| Formula | Space group | System | Method | Remark | Result |
|---|---|---|---|---|---|
| Li₄Ta₇Nb₅O₃₂ | #1 | - | vdW-DF-cx | doubtful | hole mass (harmonic mean over directions) 2.101 m_e |
| Cs₃H₂F | #139 | - | WC | - | hole mass (harmonic mean over directions) 0.882 m_e |
| lead titanate | #11 | - | r2SCAN meta-GGA | - | hole mass (harmonic mean over directions) 1.190 m_e |
| K₄Mg₄As₂BiSb | #107 | - | DFT-LDA | doubtful | hole mass (harmonic mean over directions) 0.486 m_e |
| strontium iodide | #166 | two-dimensional (2D) nanosheet, 1L nanosheet | r2SCAN+D3(BJ) | - | hole mass (harmonic mean over directions) 0.755 m_e |
| LiAgScAlSe4 | I-4 | - | BEEF-vdW | - | hole mass (harmonic mean over directions) 2.446 m_e; energy of mixing from LiAgAl2Se4 and LiAgSc2Se4 in the I-4 structure 1.930 meV/atom |
| tungstenite (tungsten disulfide) | #194 | two-dimensional (2D) nanosheet, 2-layer-thick film | r2SCAN+rVV10 | - | hole mass (harmonic mean over directions) 0.922 m_e |
| Ca₄H₃F₅ | #6 | - | GGA-PBEsol | doubtful | hole mass (harmonic mean over directions) 2.676 m_e |
| BSeS | #2 | - | r2SCAN+D3(BJ) | - | hole mass (harmonic mean over directions) 0.815 m_e |
| LiSr₄Bi₃O₁₂ | #229 | - | HSE06 hybrid DFT | doubtful | hole mass (harmonic mean over directions) 1.309 m_e |
| RbLi₂SbBr₆ | #148 | - | GGA-PBEsol | doubtful | hole mass (harmonic mean over directions) 2.343 m_e |
| ScSe2 | P-1 | sheet, 1 layer | DFT-LDA | - | hole mass (harmonic mean over directions) 0.834 m_e |
| CsKTi₂O₁₂I₂ | #5 | - | GGA-PBEsol | doubtful | hole mass (harmonic mean over directions) 3.612 m_e |
| RbNa2Au3Sb2 | R-3m | - | r2SCAN meta-GGA | - | hole mass (harmonic mean over directions) 0.150 m_e |
| SnGeS3 | P21/c | sheet, 1 layer | r2SCAN+rVV10 | doubtful: two programs disagree under rev-vdW-DF2 | hole mass (harmonic mean over directions) 1.811 m_e |
| BaSrSn₂F₁₂ | #166 | - | r2SCAN meta-GGA | doubtful | hole mass (harmonic mean over directions) 3.217 m_e |